At the r²SCAN+U level, Mn3Cr2Ti(PO4)6 in P1 shows an average Bader charge of Mn of 1.85 e, an average Bader charge of Cr of 2.00 e, an average Bader charge of Ti of 2.46 e, an average Bader charge of P of 3.89 e and an average Bader charge of O of -1.47 e.

At the DFT (r2SCAN) level, Ca₂TaIr₄Ge₃ (calcium tantalum iridium germanide) in P4̄m2 shows a plasma frequency ω_p of 2.70 eV, a Fermi-surface rms average of v_F of 2.96 ×10⁵ m/s, a product of resistivity and mean free path of 22.7 ×10⁻¹⁶ Ω m², a minimum plasma frequency of 1.34 eV, a largest principal value of ω_p of 3.17 eV and a ρλ product along the best axis of 16.5 ×10⁻¹⁶ Ω m².

According to DFT (r2SCAN), LaGa3Al in I4mm has a Ga–Al nearest-neighbor distance of 2.50 Å and a La–Ga nearest-neighbor distance of 3.37 Å.

According to r²SCAN+U, Sr₅Np₅O₁₈ (strontium neptunium oxide) in P1̄ has a total magnetic moment per atom of 0.32 μB/atom.

At the DFT (r2SCAN) level, the Ho-Co-Ga compound Ho₂CoGa₈ in P4/mmm shows an average Bader charge of Ho of 1.37 e, an average Bader charge of Co of -0.56 e and an average Bader charge of Ga of -0.27 e.

According to r²SCAN + SOC, the Na-Al-Bi compound Na₃AlBi₂ in Ibam has a VB spin splitting of 0.00 meV, a k-linear spin-splitting coefficient of the valence band of 0.00 eV Å, a conduction-band spin splitting of 0.00 meV and a coefficient α of the linear-in-k spin splitting in the conduction band of 0.00 eV Å.

According to DFT (r2SCAN), La₁₂Ni₆Sb (lanthanum nickel antimonide) in Im3̄ has an EFG tensor eigenvalue V_zz for La of -5.71 ×10²¹ V/m², a quadrupole asymmetry parameter for lanthanum of 0.32, a La quadrupolar coupling magnitude of 28.5 MHz, a frequency of the uppermost La NQR line of 6.04 MHz, an EFG tensor eigenvalue V_zz for Ni of 7.09 ×10²¹ V/m² and a quadrupole asymmetry parameter for nickel of 0.47.

At the DFT (r2SCAN) level, BaMg₂V₂O₈ (barium magnesium vanadium oxide) in R3̄ shows a ratio of bulk modulus to shear modulus of 1.56, a longitudinal wave velocity of 5.74 km s⁻¹, a sound velocity v_T (shear mode) of 3.38 km s⁻¹, an average sound velocity of 3.74 km s⁻¹, a θ_D of 476 K and a κ_ph,min of 1.3 W m⁻¹ K⁻¹.

According to DFT (r2SCAN), O₈SeTi₃ in P1 has an EFG tensor eigenvalue V_zz for Se of -35.4 ×10²¹ V/m² and a quadrupole asymmetry parameter for selenium of 0.16.

At the DFT (r2SCAN) level, Y3Au2In2 in Cmmm shows an electronic density of states at the Fermi level N(E_F) of 0.56 per eV per atom.

According to DFT (r2SCAN), ZnSnF4 in C2/c has a hull distance of 112 meV per atom, a cohesion energy of 3.76 eV atom⁻¹, a density ρ of 4.20 g/cm3 and a SOC-corrected formation energy of -2.380 eV atom⁻¹.

At the r²SCAN+U level, LiCeF₄ (lithium cerium fluoride) in I4₁/a shows an electron DOS effective mass of 39 m_0, a conduction-band effective DOS at 300 K of 6.1e+21 per cm³, an energy separation to the next conduction band of the same spin of 0.00 eV, an energy offset to the CBM of the other spin channel of 0.87 eV, a m_dh* of 27 m_0 and a hole effective density of states (Nv) at 300 K of 3.6e+21 per cm³.

According to DFT (r2SCAN), the Ca-Ag-In compound Ca₄Ag₃In in R3̄m has a ρλ along the worst axis of 24.8 ×10⁻¹⁶ Ω m².

At the DFT (r2SCAN) level, TiNi5Si in P4/mmm (remark: metallic, and in good metals electrons carry most of the heat) shows a ratio of bulk modulus to shear modulus of 2.28, a longitudinal wave velocity of 6.52 km s⁻¹, a sound velocity v_T (shear mode) of 3.43 km s⁻¹, an average sound velocity of 3.83 km s⁻¹, a θ_D of 503 K and a κ_ph,min of 1.4 W m⁻¹ K⁻¹.

According to r²SCAN+rVV10, Br₂Mg₃O₆Te₂ in C2/m has a theoretical minimum direct energy gap of 3.74 eV and a theoretical E_g^SOC of 3.66 eV.

According to DFT (r2SCAN), MgScGaO₄ (magnesium scandium gallium oxide) in Imma has a bulk modulus of 180 GPa.

According to DFT (r2SCAN), Y₃Zr₂TaN₆ (yttrium zirconium tantalum nitride) in C2/m has a N 2p PDOS per atom integrated over occupied states of 4.1 and a mean energy of the filled nitrogen 2p states measured from the Fermi level of -4.78 eV.

According to DFT (r2SCAN), La₆In₅Sb (lanthanum indium antimonide) in Immm has a ρλ along the worst axis of 24.0 ×10⁻¹⁶ Ω m².

At the r²SCAN+U level, K₄Ni₃F₁₀ (potassium nickel fluoride) in I4/mmm shows a Néel temperature of 140 K, a T_MF of 244 K, a θ_CW of -254 K, a bandwidth of spin-wave excitations of 67 meV and a maximum magnon velocity v_max of 23 km s⁻¹.

At the DFT (r2SCAN) level, the Zr-Ti-Co compound Zr₂Ti₃Co₄ in P2₁/c shows a plasma frequency ω_p of 2.03 eV, a Fermi-surface rms average of v_F of 1.70 ×10⁵ m/s, a product of resistivity and mean free path of 22.3 ×10⁻¹⁶ Ω m², a minimum plasma frequency of 1.71 eV, a largest principal value of ω_p of 2.20 eV and a ρλ product along the best axis of 19.0 ×10⁻¹⁶ Ω m².

According to DFT (r2SCAN), the Ca-Sc-Co compound CaSc₂Co₉ in R3̄m has a Ca 3d PDOS at E_F (states/eV/Ca atom) of 0.22, a Sc 3d PDOS at E_F (states/eV/Sc atom) of 0.47 and a Co 3d PDOS at E_F (states/eV/Co atom) of 0.84.

At the r²SCAN+rVV10 level, C₁₀H₆BrN₃S in P1̄ shows a ratio of bulk modulus to shear modulus of 2.52, a longitudinal wave velocity of 3.03 km s⁻¹, a sound velocity v_T (shear mode) of 1.54 km s⁻¹, an average sound velocity of 1.73 km s⁻¹, a θ_D of 227 K and a κ_ph,min of 0.66 W m⁻¹ K⁻¹.

According to DFT (r2SCAN), Rb3PuO4(OH)2·H2O in P21/c has an electron DOS effective mass of 19 m_0, a conduction-band effective DOS at 300 K of 2.1e+21 per cm³, an energy separation to the next conduction band of the same spin of 0.00 eV, an energy offset to the CBM of the other spin channel of 0.07 eV, a m_dh* of 20 m_0 and a hole effective density of states (Nv) at 300 K of 2.2e+21 per cm³.

At the DFT (r2SCAN) level, the Y-Ru-Sn compound YRu₄Sn₆ in I4̄2m shows a ρλ along the worst axis of 43.0 ×10⁻¹⁶ Ω m².